| Compound | Symmetry | System | Functional | Lowest optical phonon at the zone centre (negative if imaginary) [cm⁻¹] |
|---|---|---|---|---|
| omeiite (OsAs2) | Pnnm | +1% biaxial strain in the (010) plane | MACE-MPA-0 (machine-learned potential) | 114.6 |